Calculated properties

La2InTe (Fm-3m) by r2SCAN → largest atomic moment 0.27 μB, magnetisation 0.05 T, size of the spin polarisation at Fermi level 23 %, lead of parallel spins over the best other order 9 meV per magnetic atom
Ni6ZnSn (Fm-3m) by r2SCAN → largest atomic moment 0.37 μB, magnetisation 0.23 T, size of the spin polarisation at Fermi level 62 %, lead of parallel spins over the best other order 18 meV per magnetic atom
ZnNi3B4O10 (P1) by r2SCAN+U → largest atomic moment 1.72 μB, magnetisation 0.00 T, lead of parallel spins over the best other order -3 meV per magnetic atom
V7(PO4)6 (P-1) by r2SCAN (remark: the magnetic order is undecided) → largest atomic moment 1.98 μB
NiV2S4 (C2/m) by r2SCAN → largest atomic moment 1.57 μB, magnetisation 0.21 T, size of the spin polarisation at Fermi level 100 %, lead of parallel spins over the best other order -61 meV per magnetic atom
Na4Ni3Sb2O10 (C2/m) by r2SCAN+U → largest atomic moment 1.69 μB, magnetisation 0.00 T, lead of parallel spins over the best other order -2 meV per magnetic atom
Zr5Al3 (I4/mcm) by r2SCAN (remark: the magnetic order is undecided) → largest atomic moment 0.36 μB, magnetisation 0.18 T, size of the spin polarisation at Fermi level 31 %, lead of parallel spins over the best other order 0.0 meV per magnetic atom
Ho4Mn3RuSi4 (P-4m2) by r2SCAN (remark: 4f moments left out) → largest atomic moment 3.54 μB, magnetisation 0.17 T, size of the spin polarisation at Fermi level 23 %, lead of parallel spins over the best other order -116 meV per magnetic atom
NaFe3Al9 (C2/m) by r2SCAN → largest atomic moment 2.08 μB, magnetisation 0.32 T, size of the spin polarisation at Fermi level 29 %, lead of parallel spins over the best other order 20 meV per magnetic atom
NaCr3O8 (C2/m) by r2SCAN+U → largest atomic moment 2.32 μB, magnetisation 0.00 T, lead of parallel spins over the best other order -5 meV per magnetic atom
LaFe2P2 (I4/mmm) by r2SCAN → largest atomic moment 2.35 μB, magnetisation 0.00 T, size of the spin polarisation at Fermi level 0.00 %, lead of parallel spins over the best other order -111 meV per magnetic atom
O3-NaTiO2 by r2SCAN (remark: the magnetic order is undecided) → largest atomic moment 0.67 μB, magnetisation 0.00 T, size of the spin polarisation at Fermi level 0.00 %, lead of parallel spins over the best other order -2 meV per magnetic atom
MnGaSnO5 (Pnnm) by r2SCAN+U → largest atomic moment 3.40 μB, magnetisation 0.00 T, lead of parallel spins over the best other order -31 meV per magnetic atom
Ta6W5Fe (Immm) by r2SCAN → largest atomic moment 1.66 μB, magnetisation 0.00 T, size of the spin polarisation at Fermi level 0.00 %, lead of parallel spins over the best other order -17 meV per magnetic atom
CrGeO4 (Cmmm) by r2SCAN+U → largest atomic moment 1.91 μB, magnetisation 0.41 T, size of the spin polarisation at Fermi level 100 %, lead of parallel spins over the best other order 23 meV per magnetic atom
tetragonal Sr2FeMoO6 (I4/m) by r2SCAN+U → largest atomic moment 3.95 μB, magnetisation 0.38 T, size of the spin polarisation at Fermi level 100 %, lead of parallel spins over the best other order 10 meV per magnetic atom; vs expt.: saturation magnetisation = 0.25 T (298 K)